Calculated properties

defect chalcopyrite CdGa2S4 in I-4, tetragonal / r2SCAN / elastic constant C16: 2.0 GPa
NiMnTi2O6 in R3, rhombohedral / r2SCAN+U and HSE06 / elastic constant C11: 335 GPa / elastic constant C12: 163 GPa / elastic constant C13: 115 GPa / elastic constant C33: 265 GPa / elastic constant C44: 72.7 GPa / elastic constant C14: 8.4 GPa
WMo3Te2Se6 in P3m1, trigonal / r2SCAN+rVV10 and r2SCAN / elastic constant C11: 176 GPa / elastic constant C12: 41.0 GPa / elastic constant C13: 11.4 GPa / elastic constant C33: 47.0 GPa / elastic constant C44: 16.1 GPa / elastic constant C14: 0.0 GPa
4H-CdBr2 / r2SCAN+rVV10 and r2SCAN / elastic constant C11: 52.6 GPa / elastic constant C12: 20.6 GPa / elastic constant C13: 10.4 GPa / elastic constant C33: 23.9 GPa / elastic constant C44: 6.2 GPa